HfNbCSi in R3m / PET-OMAD-S (machine-learned potential) / volume 14.5 Å³ per atom
NaSn$_{3}$ in Pm$\bar{3}$m, No. 221, -2.4% uniaxial strain along [001] / r²SCAN / volume 26.0 Å³ per atom